{"compound": "Si(100)-(2×1), with one F on each dimer atom", "system": "surface Si atom (bonded to F and 2 Si, and to O of the adsorbate; 1.4 Å below the adsorbate-free surface's top heavy atom; one of 3 alike) beside reacted RuO4 (split into O2Ru (on Si) and 2 × O (on Si)), coverage 0.85 per nm²", "method": "r2SCAN+rVV10", "remark": "other products may be lower", "bond length Si-F [Å]": 1.59, "bond length Si-Si [Å]": 2.34, "bond length Si-O (to the adsorbate) [Å]": 1.63}
{"compound": "shorted FeCAP made of (001)-oriented Pca21 HfO2 and (111)-oriented, titanium-terminated TiN electrodes", "system": "8 cation planes thick, rock-salt TiN strained to fit the film, abrupt single-domain model, polarization counted from cubic fluorite, with 1/2 O added and 1/2 H added for each outermost cation at its top interface", "method": "spin-polarized r2SCAN+rVV10 on geometries relaxed without spin", "remark": "not checked against measurements", "energy difference between the polarities (polarized up minus down) [J/m²]": -0.32}
{"compound": "fragmentation of surface-bound CH2CH(CH2)NC(CH2)NC(CH2)CH2 into CH2C(CH2)NC(CH2)N and CH2CHCH2 adsorbates on NiSi(010) (Ni and Si in the terminating layer, unit cell edges b < a < c)", "method": "harmonic transition-state theory on r2SCAN+rVV10//rev-vdW-DF2", "remark": "the same calculation in rev-vdW-DF2 missed its lab check on barriers", "log10 of the forward rate constant in s⁻¹ (200 °C)": 3.4, "log10 of the forward rate constant in s⁻¹ (300 °C)": 5.2, "log10 of the forward rate constant in s⁻¹ (400 °C)": 6.5}
{"compound": "short-circuited Pt/BaTiO3/Pt heterostructure (tetragonal P4mm film, all layers (001)-oriented)", "system": "17 cation planes thick, ending in TiO2, fcc Pt strained to fit the film, abrupt single-domain model, with Al in place of all the outermost cations at its top interface, polarized toward the top interface", "method": "PBEsol with a finer k-mesh on r2SCAN+rVV10 geometries", "remark": "the same calculation in HSE06 missed its lab check; carriers spilled into the film in r2SCAN+rVV10, so barriers and fields reflect a pinned band edge, not the interface", "electron barrier (interface that the polarization points away from) [eV]": 0.24, "electron barrier (interface that the polarization points toward) [eV]": -0.16, "hole barrier (interface that the polarization points away from) [eV]": 1.58, "hole barrier (interface that the polarization points toward) [eV]": 1.98}
{"compound": "monoclinic hafnium(IV) oxide", "system": "yttrium–indium complex (Y_Hf–In_Hf), charge -1, spin 1/2, about C1 symmetry, nucleus: O with 2 Hf at 2.14 to 2.18 Å, 1 In at 2.19 Å and 1 Y at 2.32 Å, 2.47 Å from the atom with the most spin", "method": "r2SCAN on HSE06 geometries", "remark": "this charge is never the stable one; in a test radical the isotropic part was over 25% off the all-electron value", "isotropic ¹⁷O hyperfine coupling a [MHz]": -18.8, "axial ¹⁷O hyperfine coupling b (A∥ = a + 2b) [MHz]": -17.7}
{"compound": "adsorbed CH3CH2OH → adsorbed CH3CHOH + adsorbed H on Ru(0001) bearing 3.1 Me-amd ligands per nm²", "system": "1.59 nm² cell, Me-amd: N,N'-dimethylacetamidinate", "method": "optB88-vdW//rev-vdW-DF2", "remark": "the same calculation in rev-vdW-DF2 missed its lab check on clean surfaces' barriers; it binds differently on the clean surface; the clean surface's cell may differ in width", "energy of the transition state less that on the clean surface, both relative to the gas [eV]": 0.77}
{"compound": "the gas-phase dissociative electron attachment e⁻ + MoCpCl2 → MoCl2⁻ + Cp", "method": "CCSD(T)//ωB97X-D3(BJ)", "remark": "not checked against measurements", "thermochemical threshold energy at 0 K [eV]": 1.50}
{"compound": "gas-phase dissociation Ni(OH)(dmap) → Ni(dmap) + OH", "system": "dmap: 1-dimethylamino-2-propoxo", "method": "B2GP-PLYP-D3(BJ)//ωB97X-D3(BJ)", "remark": "not checked against measurements; spin-contaminated; an electronic state is unsure", "bond dissociation energy at 0 K [eV]": 4.80}